Calculated properties

At the GGA-PBE level, Sc4Pd3Sb4 [P-43m] shows a V/N of 22.6 Å3/atom.
At the r²SCAN level, Na3Mn3BiP2 [C2/m] shows a V/N of 21.2 Å3/atom.
According to r²SCAN, Hf2FePt [Fm-3m] has a V/N of 17.2 Å3/atom.
At the r²SCAN level, ScRuGe [P-62m] shows a V/N of 16.1 Å3/atom.